compound  functional  remark  result
amorphous Ge₁₉In₁₆As₅Se₆₀  r2SCAN+rVV10  a learned potential made the glass  vibrational specific heat (harmonic, T = 100 K) 0.212 J g⁻¹ K⁻¹; vibrational specific heat (harmonic, T = 150 K) 0.251 J g⁻¹ K⁻¹; vibrational specific heat (harmonic, T = 200 K) 0.270 J g⁻¹ K⁻¹; vibrational specific heat (harmonic, T = 250 K) 0.280 J g⁻¹ K⁻¹; vibrational specific heat (harmonic, T = 300 K) 0.285 J g⁻¹ K⁻¹; vibrational specific heat (harmonic, T = 400 K) 0.291 J g⁻¹ K⁻¹
amorphous Ge₃₉S₆₁  r2SCAN with HSE06's shift  a learned potential made the glass  n(1550 nm) 2.337
amorphous Si66Zr19La15 oxynitride with 16% N  r2SCAN+rVV10  a learned potential made the glass; this method failed its lab check; its conductivities tend to be low  κAF(300 K) 0.744 W/(m K); Dth at 300 K 0.375 mm²/s
amorphous Ge₂₈Se₆₂S₁₀  r2SCAN with HSE06's shift  a learned potential made the glass; this method failed a lab check: Tauc gap, between like materials  calculated Tauc gap energy ET 1.835 eV
amorphous Ta76Bi24 oxide  r2SCAN+rVV10  a learned potential made the glass; this method failed its lab check; its conductivities tend to be low  κAF at 100 K 0.316 W/(m K); κAF at 150 K 0.422 W/(m K); κAF at 200 K 0.499 W/(m K); κAF at 250 K 0.556 W/(m K); κAF at 400 K 0.653 W/(m K); κAF at 500 K 0.685 W/(m K)
amorphous Si₀.₈₉Al₀.₁₁O₀.₂₄₈N₁.₁₃₁  r2SCAN meta-GGA  a learned potential made the glass  static relative permittivity 8.768
amorphous In76Sn17Hf7 oxide  r2SCAN+rVV10  a learned potential made the glass; this method failed its lab check; its conductivities tend to be low  κAF at 600 K 0.887 W/(m K)
amorphous 84.1HfO₂–13.3SiO₂–2.6Y₂O₃ (mol%)  r2SCAN+rVV10  a learned potential made the glass  high-frequency dielectric constant ε∞ 4.06; static relative permittivity 17.7